DFT results

## F6 Na1 Ru1 Tl1 [F-43m]
SevenNet-l3i5 (machine-learned potential) results
softest optical mode frequency at q = 0 (negative if unstable): -107.3 cm⁻¹

## Ag2 Sr1 Te2 [C2/c]
SevenNet-l3i5 (machine-learned potential) results
average volume per atom: 32 A^3/atom

## Cu2 Pt3 [R-3m]
HSE06 results
mean density of states in a window of roughly ±0.2 eV centred on E_F: 0.633 states/eV per atom

## Be3 Se4 Te2 Zn3 [P3m1]
r²SCAN results
CBM effective mass: 0.17 m₀

## Cr9 W4 [R-3m]
r²SCAN results
average volume per atom: 13 A^3/atom

## O8 Si1 Sn1 Zn4 [P3m1]
GGA-PBEsol results
remark: doubtful
directionally averaged hole effective mass (harmonic mean): 1.460 m₀

## C2 Fe1 Mg1 O6 [R-3]
HSE06 results
calculated VBM–CBM gap: 3.9 eV

## Mg3 Se4 Te2 Zn3 [P3m1]
GGA-PBEsol results
CBM effective mass: 0.15 m₀